DFT results

r²SCAN-D4//ωB97X-D3(BJ) run on the gas-phase dissociation PH2(vinyl) → PH2 + C2H3 (remark: not checked against measurements) finished: D_0 = 3.16 eV
ωB97M-V//ωB97X-D3(BJ) run on the gas-phase dissociation GaH2Me → GaHMe + H (remark: not checked against measurements) finished: D_0 = 3.41 eV
B2GP-PLYP-D3(BJ)//ωB97X-D3(BJ) run on the gas-phase dissociation ScCl2(NHMe) → ScCl2 + NHMe (remark: not checked against measurements) finished: D_0 = 4.29 eV
PBE0-D3(BJ)//ωB97X-D3(BJ) run on gas-phase dissociation Rh(acac)(C2H4) → Rh(C2H4) + acac, acac: acetylacetonato (remark: not checked against measurements) finished: D_0 = 3.37 eV
CCSD(T)//ωB97X-D3(BJ) run on vapor-phase elimination of atomic I from HfCl3I to give HfCl3 (remark: not checked against measurements) finished: D_0 = 3.65 eV
PBE0-D3(BJ)//ωB97X-D3(BJ) run on gas-phase dissociation V(O)Me2 → VMe2 + O (remark: not checked against measurements) finished: D_0 = 6.23 eV
ωB97M-V//ωB97X-D3(BJ) run on reaction C2F5CH=CH2(g) → CH2CHCF2CF2(g) + F(g), parent molecule: 3,3,4,4,4-pentafluoro-1-butene (remark: not checked against measurements) finished: D_0 = 5.40 eV
PBE0-D3(BJ)//ωB97X-D3(BJ) run on dissociation of gaseous In(O2CH)2 into In(O2CH) and O2CH (remark: not checked against measurements) finished: D_0 = 2.08 eV
CCSD(T)//ωB97X-D3(BJ) run on the gas-phase dissociation CF3CHFCHF2 → CF3CHF + CHF2, parent molecule: 1,1,1,2,3,3-hexafluoropropane (remark: not checked against measurements) finished: D_0 = 3.95 eV
PBE0-D3(BJ)//ωB97X-D3(BJ) run on gas-phase dissociation AuMe(CNMe) → Au(CNMe) + CH3, CNMe: methyl isocyanide (remark: not checked against measurements) finished: D_0 = 3.45 eV
B2GP-PLYP-D3(BJ)//ωB97X-D3(BJ) run on vapor-phase elimination of atomic F from AsFBr to give AsBr (remark: not checked against measurements) finished: D_0 = 4.27 eV
B2GP-PLYP-D3(BJ)//ωB97X-D3(BJ) run on gas-phase dissociation GeMe3(OAc) → GeMe3 + OAc (remark: not checked against measurements) finished: D_0 = 4.47 eV
r²SCAN-D4//ωB97X-D3(BJ) run on gas-phase dissociation GaH(NMe2) → GaH + NMe2 (remark: not checked against measurements) finished: D_0 = 1.69 eV
r²SCAN-D4//ωB97X-D3(BJ) run on the gas-phase dissociation BCl(NH2)2 → B(NH2)2 + Cl (remark: not checked against measurements) finished: D_0 = 5.16 eV
PBE0-D3(BJ)//ωB97X-D3(BJ) run on the gas-phase dissociation In(SH)2 → In(SH) + SH (remark: not checked against measurements) finished: D_0 = 1.47 eV
ωB97M-V//ωB97X-D3(BJ) run on the gas-phase dissociation ReO3H → ReO2H + O (remark: not checked against measurements; a ground state's spin is unsure) finished: D_0 = 6.48 eV